First-principles data

Compound; System; Theory; Remark; ΔBE(In 3d) relative to the In mean in the defect-free film [eV]
amorphous InGaZnO₄ quenched at 270 K/ps; "In atom (neighbours O at 2.07, 2.11, 2.11, 2.14 and 2.21 Å; nearest metal Ga at 3.08 Å), pristine, quenched model 7"; HSE06 ΔSCF on r2SCAN geometries; "not checked against measurements; a learned potential made the glass"; 0.11